DFT results

1. BaMg (space group Pmma): LDA density of states within about 0.4 eV of the Fermi energy 0.998 states/eV per atom
2. Ce2Pt2In (space group P4/mbm, No. 127): HSE12s (remark: doubtful: the average over energy may be far from the value at the Fermi level itself, and can even change the other way) density of states within about 0.4 eV of the Fermi energy 0.827 states/eV per atom
3. TaRu2Pt (space group P4/mmm): r2SCAN+SOC density of states within about 0.4 eV of the Fermi energy 0.720 states/eV per atom
4. Zr3HfTi2Pd6 (space group Cmmm, No. 65): optB88-vdW density of states within about 0.4 eV of the Fermi energy 1.088 states/eV per atom